First-principles data

Formula & Space group & System & Functional & Remark & Electromigration wind-force coefficient K, Z*$_{wind}$ × ρ, with j parallel to the jump vector (negative = force in the direction of electron flow) [μΩ cm] \\
\hline
W & Im-3m & vacancy-mediated jump of one Si solute atom into an adjacent vacant W site, jump vector (0.5, 0.5, 0.5) in fractional coordinates, jump length 2.74 Å & r2SCAN + a wind-force scattering model & this method missed its lab check; its sign is often wrong in transition metals & 54 \\
Ru & P6$_{3}$/mmc & vacancy-mediated jump of one Co solute atom into an adjacent vacant Ru site, jump vector (0.33, 0.67, 0.5) in fractional coordinates, jump length 2.64 Å & PBEsol + a wind-force scattering model & the same calculation in r2SCAN missed its lab check; the functionals differ widely; its sign is often wrong in transition metals & 92 \\
Au & Fm-3m & vacancy-mediated jump of one Zn solute atom into an adjacent vacant Au site, jump vector (0, 0.5, 0.5) in fractional coordinates, jump length 2.92 Å & PBEsol + a wind-force scattering model & the same calculation in r2SCAN missed its lab check & -65 \\
Ir & Fm-3m & vacancy-mediated jump of one Ru solute atom into an adjacent vacant Ir site, jump vector (0, 0.5, 0.5) in fractional coordinates, jump length 2.72 Å & PBEsol + a wind-force scattering model & the same calculation in r2SCAN missed its lab check; not relaxed in its magnetic state; its sign is often wrong in transition metals & 52 \\
Ta & Im-3m & vacancy-mediated jump of one Zr solute atom into an adjacent vacant Ta site, jump vector (0.5, 0.5, 0.5) in fractional coordinates, jump length 2.86 Å & PBEsol + a wind-force scattering model & the same calculation in r2SCAN missed its lab check; its sign is often wrong in transition metals & 94 \\
Ag & Fm-3m & jump of one solute Mo atom into a neighboring Ag vacancy, 2.9 Å jump with fractional vector 0, 0.5, 0.5 & r2SCAN + a wind-force scattering model & this method missed its lab check; the functionals differ widely; not relaxed in its magnetic state & -287 \\